{"compound": "Ge(100) slab with I surface coverage of 4.7 atoms per square nanometre, built from the bare p(2×2) surface with buckled dimers", "system": "removal of one surface atom as GeI2(g), A = 1.28 nm² per surface cell", "method": "HSE06//r2SCAN+rVV10", "remark": "not checked against measurements; an upper bound", "removal energy (at the easiest site found, with any ligands taken from the surface) [eV]": 3.19}